DFT results

Formula; Space group; System; Method; Remark; Lowest eigenvalue of the elastic dipole tensor in charge state 0 (positive for lattice expansion) [eV]; Intermediate eigenvalue of the elastic dipole tensor in charge state 0 (positive for lattice expansion) [eV]; Elastic dipole tensor, max. principal value (q = 0, > 0 for expansion) [eV]
β-Si3N4; P63/m; Pt at an interstitial site (Pt_i), in the most stable geometry along its diffusion pathway; DFT-PBEsol; not checked against measurements; 2.9; 2.9; 8.7
hexagonal La2O3; -; F–Si complex (F_O–Si_La), lowest-energy configuration for each charge state; DFT-HSE06; not checked against measurements; 0.3; 1.3; 7.2